| Compound | Case | Functional | Remark | NQCC C_Q for ¹⁷O [MHz] |
|---|---|---|---|---|
| amorphous In-Ga-O with In:Ga = 2:1 | O atom (bonded to 2 In and 2 Ga; 3.70 Å from the defect) at interstitial H (charge +1; as a hydroxyl; nearest metals Ga at 2.4 Å, In at 2.7 Å, Ga at 2.8 Å, Ga at 3.0 Å and In at 3.2 Å) | HSE06 on r2SCAN geometries | such values missed their lab check; a learned potential made the glass | -2.05 |